Computed values

With GGA-PBEsol, we obtain for In3AsSb2 [Imm2] (+0.75% biaxial strain in the (001) plane) a longest In–X distance (X = first-shell neighbor) of 2.831 Å and an ε_⊥ (normal to the (001) plane) of -0.862 %.
Calculations on tetragonal NaPd3 [I4/mmm] (biaxially strained by +3% in the (001) plane) with GGA-PBEsol yield a DOS within ~0.2 eV of E_F of 1.292 states/eV per atom, a mean Fermi velocity ⟨v_F⟩ of 1.800 10⁵ m/s, an E(ε) − E(0) of 8.814 meV atom⁻¹ and a ⟨σ_∥⟩ (tension positive) of 2.549 GPa.